{"formula": "NaGeP (11-20)", "sg": "P63mc, no. 186", "case": "5.4 Å film", "xc": "HISS", "valence band maximum below the vacuum level [eV]": 4.42}
{"formula": "MgCr5Se8", "sg": "I-4m2, no. 119", "case": "Cr-site vanadium (4-fold site), 1 in 10", "xc": "PBEsol", "total magnetic moment per cell [Bohr magnetons]": 31, "largest on-site spin moment [Bohr magnetons]": 3.555}
{"formula": "CaZnP", "sg": "C2/m, no. 12", "xc": "r²SCAN", "average volume per atom [Å^3/atom]": 21.1}
{"formula": "CdTe", "case": "Cd-site W (W_Cd), 1 in 16", "xc": "HSE06", "remark": "doubtful: it includes the strain energy of another functional's geometry", "substitutional energy [eV]": 5.37}
{"formula": "SrAl2S4", "sg": "Cccm, no. 66", "case": "Al-site Zn (Zn_Al), 1 in 12", "xc": "HSE06", "computed largest eigenvalue gap in the neighborhood of the Fermi level [eV]": 4.581, "computed energy separation between the highest filled and lowest empty states [eV]": 0.000}
{"formula": "Mn2CoAl", "sg": "F-43m, no. 216", "case": "Al-site Zn (Zn_Al), 25% Zn", "xc": "r²SCAN+rVV10", "remark": "doubtful: the run may have ended in a false, metastable or unconverged electronic or spin state", "total magnetic moment per cell [Bohr magnetons]": 31, "largest on-site spin moment [Bohr magnetons]": 3.594}
{"formula": "CsSrBi (100)", "sg": "P4/nmm, no. 129", "case": "11.4 Å film", "xc": "HSE06", "CBM depth below vacuum [eV]": 2.08}
{"formula": "HfTi3CrN4", "sg": "Cm, no. 8", "xc": "r²SCAN", "density [g/cc]": 7.361, "average nearest-neighbor distance [angstrom]": 2.040, "lattice constant a [angstrom]": 9.401, "length of lattice vector b [angstrom]": 4.335, "unit-cell edge length c [angstrom]": 6.644, "∠(a, c) of the conventional cell [deg]": 134.2}
{"formula": "YRhAuAg", "sg": "Pmmm", "case": "neutral Rh vacancy, 32-atom cell", "xc": "r²SCAN+SOC", "near-Fermi-level density of states (DOS, window half-width ≈ 0.4 eV) [states/eV per atom]": 0.304}
{"formula": "Ta2WB6", "sg": "R-3m, no. 166", "xc": "PBEsol", "enthalpy of formation [eV per atom]": -0.51}
{"formula": "UV2O6", "sg": "P-31m, no. 162", "xc": "r²SCAN", "remark": "doubtful", "near-Fermi-level density of states (DOS, window half-width ≈ 0.4 eV) [states/eV per atom]": 0.600, "degree of spin polarisation around EF [%]": 98.27}
{"formula": "Ga2AlP2Sb", "sg": "Cm, no. 8", "xc": "N12-SX", "computed band-gap energy [eV]": 1.55}